DFT results

According to ωB97M-V//r2SCAN+rVV10, BuPO3H2 adsorbed on amorphous SiO2 with 4.1 OH per nm² (molecular adsorption, coverage 0.69 nm⁻²) (remark: the same calculation in r2SCAN+rVV10 missed its lab check; one small patch, and a learned potential made the glass; the surface is metastable, as it has a lower form) has an electronic adsorption energy ΔE_ads, exothermic negative of -1.61 eV.
At the rev-vdW-DF2 level, CH3CH2CH3 adsorbed on Si-terminated Mo5Si3(110) (remark: this method missed its lab check) shows an adsorbate binding energy (negative = attractive) of -0.33 eV and a formation energy referenced to gas-phase CH4 and H2 of 1.00 eV.